1. Ta-Mn-Fe compound TaMnFe4 (P-6m2): MACE-MPA-0 (machine-learned potential) lowest zone-center optical phonon frequency (negative if imaginary) 86.89 1/cm
2. MoSe2, sheet, +1% uniaxial strain in its plane, at right angles to a shortest lattice vector: GFN1-xTB (tight binding) lowest zone-center optical phonon frequency (negative if imaginary) 138.6 1/cm
3. Ti4CN2 (I4/mmm): SevenNet-0 (machine-learned potential) lowest zone-center optical phonon frequency (negative if imaginary) 203.3 1/cm
4. δ-tungsten mononitride (P-6m2), -1% biaxial strain in the (11-20) plane: GGA-PBEsol lowest zone-center optical phonon frequency (negative if imaginary) 494.4 1/cm
5. MgZnAsF (P3m1): GGA-PBEsol lowest zone-center optical phonon frequency (negative if imaginary) -118.8 1/cm
6. ordered Cs0.5K0.5 (Pm-3m), -2% biaxial strain in the (001) plane: r²SCAN lowest zone-center optical phonon frequency (negative if imaginary) 51.89 1/cm
7. Zr-Ag compound Zr3Ag (Pm-3m), -0.5% biaxial strain in the (001) plane: EAM (force field) lowest zone-center optical phonon frequency (negative if imaginary) 118.9 1/cm
8. marcasite-type ruthenium diantimonide: GGA-PBE lowest zone-center optical phonon frequency (negative if imaginary) 82.83 1/cm
9. tantalum phosphide (I4_1md): r²SCAN lowest zone-center optical phonon frequency (negative if imaginary) 141.8 1/cm
10. CoPd3SiGe3 (Pm): MACE-MPA-0 (machine-learned potential) lowest zone-center optical phonon frequency (negative if imaginary) 82.59 1/cm
11. Al3AsSb2 (P3m1), -1% biaxial strain in the (10-10) plane: GGA-PBEsol lowest zone-center optical phonon frequency (negative if imaginary) 42.40 1/cm
12. Hf2SnO6 (hafnium tin oxide) (P-3m1): GGA-PBEsol lowest zone-center optical phonon frequency (negative if imaginary) 88.05 1/cm
13. YSc2GaN4 (yttrium scandium gallium nitride) (I4/mmm): MACE-MPA-0 (machine-learned potential) lowest zone-center optical phonon frequency (negative if imaginary) -135.0 1/cm
14. ThIr2Si2 (P4/nmm), -1.5% biaxial strain in the (001) plane: SevenNet-0 (machine-learned potential) lowest zone-center optical phonon frequency (negative if imaginary) 47.31 1/cm
15. Hf-Co compound HfCo2 (Fd-3m), at 12 GPa: LDA lowest zone-center optical phonon frequency (negative if imaginary) 110.8 1/cm
16. SrMg2Al (P4/mmm): PET-MAD-S 1.6 (machine-learned potential) lowest zone-center optical phonon frequency (negative if imaginary) 120.5 1/cm